At the DFT (PBEsol) level, IrPt(001) surface (I41/amd, tetragonal) (7.8 Å thick layer) shows a work function φ of 5.72 eV.

At the WC level, the Sb_Te defect in Mg2SiTe4 (I-42m, tetragonal) (1/20 substitution) shows a total spin magnetic moment of the cell of 1 μ_B and a max. atomic spin moment m_s of 0.685 μ_B.

At the r2SCAN meta-GGA level, the (100) surface of Mg2SSe (Pmmn) (3.8 Å film) shows an E_vac − E_VBM of 5.64 eV.

At the r2SCAN meta-GGA level, Zn substituting for Ga (4-fold site) in Sr2Pt4Ga3Si (C222) (1 in 9) shows a substitution energy E_sub of 0.28 eV.